{"formula": "orthorhombic BaMgAl", "sg": "No. 62", "xc": "r²SCAN", "width of hyperbolic range [eV]": 0.00, "mean interband ε2 from 800 to 2500 nm": 24}
{"formula": "orthorhombic SBr3Cl", "sg": "No. 31", "xc": "r2SCAN+rVV10 shifted to the HSE06 gap", "onset of direct absorption at 1 per μm [eV]": 3.25, "theoretical onset above band gap [eV]": 0.33, "onset of direct absorption at 10 per μm [eV]": 3.40, "direct absorption at 589 nm [per μm]": 0.00, "efficiency of an ideal solar cell 0.5 μm thick by direct absorption [%]": 2.2}